Simulation summary

| Compound | Case | Method | Remark | Result |
|---|---|---|---|---|
| Ga-Zn-O in the amorphous phase (Ga:Zn at. ratio 2:1) | O atom (bonded to 2 Ga and 1 Zn; 2.85 Å from the defect) (the higher in coupling of 2 such) at an O vacancy holding two H (charge 0; as two H on metals; the missing O was bonded to 3 Ga; nearest metals Ga at 1.6 Å, Ga at 2.2 Å, Ga at 3.1 Å, Zn at 3.2 Å and Ga at 3.3 Å) | HSE06 on r²SCAN geometries | such values missed their lab check; a learned potential made the glass | ¹⁷O quadrupole coupling constant (C_Q) 5.56 MHz |
| low-density amorphous InGaZnO4 (5.53 g/cm³) | O atom (bonded to 2 In and 1 Ga; 2.78 Å from the defect) at interstitial H (charge -1; as H on metal; nearest metals In at 1.9 Å, In at 2.0 Å, In at 3.6 Å, In at 3.7 Å and In at 3.7 Å) | r2SCAN | such values missed their lab check; a learned potential made the glass; usually not the lowest form at this charge | ¹⁷O quadrupole coupling constant (C_Q) 5.49 MHz; asymmetry parameter of the nuclear quadrupole interaction 0.35 |
| amorphous mixed oxide of indium, gallium and zinc in the atomic proportions 1:3:2 | O atom (bonded to 2 Ga and 1 Zn; 3.58 Å from the defect) at an O vacancy holding one H (charge -1; as H on metal; the missing O was bonded to 2 In and 1 Ga; nearest metals In at 1.4 Å, In at 1.8 Å, Ga at 2.3 Å, Zn at 3.4 Å and Zn at 3.4 Å) | r2SCAN | such values missed their lab check; a learned potential made the glass; metals trap two of the electrons, and in HSE06 such forms are almost never as stable as charge +1 | ¹⁷O quadrupole coupling constant (C_Q) 5.55 MHz; asymmetry parameter of the nuclear quadrupole interaction 0.78 |
| amorphous In-Ga-Zn oxide (In:Ga:Zn = 2:1:3) | O atom (bonded to 1 In, 1 Ga and 2 Zn; 3.95 Å from the defect) at interstitial H (charge +1; as a hydroxyl; nearest metals Zn at 2.5 Å, Zn at 2.5 Å, In at 2.7 Å, Zn at 2.7 Å and In at 3.0 Å) | LAK on r²SCAN geometries | such values missed their lab check; a learned potential made the glass | ¹⁷O quadrupole coupling constant (C_Q) -2.30 MHz |
| amorphous In-Ga oxide (In:Ga = 1:1) | O atom (bonded to 3 In and 1 Ga at 1.85 to 2.43 Å), defect-free, quenched sample 4 | HSE06 on r²SCAN geometries | such values missed their lab check; a learned potential made the glass | ¹⁷O quadrupole coupling constant (C_Q) -3.16 MHz |
| amorphous mixed oxide of indium, gallium and zinc in the atomic proportions 5:1:3 | O atom (bonded to 1 Ga and 3 Zn; 3.19 Å from the defect) at an O vacancy holding one H (charge -1; as H on metal; the missing O was bonded to 1 Ga and 2 Zn; nearest metals Zn at 2.0 Å, Zn at 2.0 Å, Ga at 2.1 Å, In at 2.6 Å and Ga at 3.3 Å) | LAK on r²SCAN geometries | such values missed their lab check; a learned potential made the glass; metals trap two of the electrons, and in HSE06 such forms are almost never as stable as charge +1 | ¹⁷O quadrupole coupling constant (C_Q) -1.41 MHz |
| amorphous In-Ga-Zn oxide (In:Ga:Zn = 2:1:1) | O atom (bonded to 4 In; 3.04 Å from the defect) at interstitial H (charge -1; as a hydroxyl; nearest metals In at 2.4 Å, In at 2.6 Å, Zn at 2.6 Å, In at 2.6 Å and In at 3.3 Å) | HSE06 on r²SCAN geometries | such values missed their lab check; a learned potential made the glass; it may ionize in a larger cell; metals trap two of the electrons, and in HSE06 such forms are almost never as stable as charge +1 | ¹⁷O quadrupole coupling constant (C_Q) -2.78 MHz |
| amorphous In-Zn oxide (In:Zn = 2:1) | O atom (bonded to 4 In; 3.62 Å from the defect) at interstitial H (charge -1; as a hydroxyl; nearest metals Zn at 2.6 Å, In at 2.7 Å, In at 2.8 Å, Zn at 2.9 Å and In at 3.1 Å) | r2SCAN | such values missed their lab check; a learned potential made the glass; it may ionize in a larger cell; metals trap two of the electrons, and in HSE06 such forms are almost never as stable as charge +1 | ¹⁷O quadrupole coupling constant (C_Q) -1.67 MHz; asymmetry parameter of the nuclear quadrupole interaction 0.80 |
| amorphous mixed oxide of indium, gallium and zinc in the atomic proportions 10:1:1 | O atom (bonded to 4 In; 2.79 Å from the defect) at interstitial H (charge -1; as a hydroxyl; nearest metals In at 2.6 Å, In at 2.7 Å, In at 2.7 Å, In at 2.8 Å and In at 2.9 Å) | HSE06 on r²SCAN geometries | such values missed their lab check; a learned potential made the glass; it may ionize in a larger cell; metals trap two of the electrons, and in HSE06 such forms are almost never as stable as charge +1 | ¹⁷O quadrupole coupling constant (C_Q) 2.22 MHz |
| amorphous mixed oxide of indium, gallium and zinc in the atomic proportions 1:3:6 | O atom (bonded to 3 Zn; 2.94 Å from the defect) at interstitial H (charge -1; as H on metal; nearest metals Zn at 1.6 Å, Ga at 2.4 Å, Zn at 2.8 Å, Zn at 2.9 Å and Zn at 3.0 Å) | HSE06 on r²SCAN geometries | such values missed their lab check; a learned potential made the glass; usually not the lowest form at this charge | ¹⁷O quadrupole coupling constant (C_Q) 4.69 MHz |
| amorphous In2O3 | O atom (bonded to 3 In; 2.04 Å from the defect) at interstitial H (charge -1; as a hydroxyl; nearest metals In at 2.7 Å, In at 2.7 Å, In at 2.8 Å, In at 3.0 Å and In at 3.1 Å) | HSE06 on r²SCAN geometries | such values missed their lab check; a learned potential made the glass; it may ionize in a larger cell; metals trap two of the electrons, and in HSE06 such forms are almost never as stable as charge +1 | ¹⁷O quadrupole coupling constant (C_Q) 4.30 MHz |
| amorphous In-Ga-Zn oxide (In:Ga:Zn = 1:1:4) | O atom (bonded to 1 In and 3 Zn; 2.83 Å from the defect) at an O vacancy holding two H (charge 0; as two H on metals; the missing O was bonded to 1 In and 3 Zn; nearest metals Zn at 1.9 Å, Zn at 2.1 Å, Zn at 2.3 Å, In at 2.6 Å and Zn at 3.1 Å) | HSE06 on r²SCAN geometries | such values missed their lab check; a learned potential made the glass | ¹⁷O quadrupole coupling constant (C_Q) 3.18 MHz |
| amorphous mixed oxide of indium, gallium and zinc in the atomic proportions 3:1:2 | O atom (bonded to 1 In, 1 Ga and 2 Zn; 2.79 Å from the defect) at an O vacancy (charge +2; the missing O was bonded to 1 In and 3 Zn; nearest metals Zn at 2.2 Å, In at 2.3 Å, Zn at 2.5 Å, Zn at 2.5 Å and Zn at 3.4 Å) | r2SCAN | such values missed their lab check; a learned potential made the glass | ¹⁷O quadrupole coupling constant (C_Q) 2.34 MHz; asymmetry parameter of the nuclear quadrupole interaction 0.55 |